Q: What does r²SCAN+D3(BJ) give for K2CuC2O6 [Fdd2] (at 6 GPa)?
A: The net spin moment is 0.09 μ_B/atom.

Task: estimate the PBEsol+SOC result for FeI3 [C2/m].
Answer: net spin moment 1.11 μ_B/atom

Q: What does r²SCAN give for Mg3Co4Ga [P4/mmm] (with the lattice vectors of Mg3Rh4Ga) (remark: doubtful: the cells may be in different spin or electronic states, so their differences needn't come from the stated change)?
A: The net spin moment is 0.68 μ_B/atom.

Task: estimate the AM05 result for FeIr2 [P-3m1] (120° spin-spiral state).
Answer: net spin moment 0.00 μ_B/atom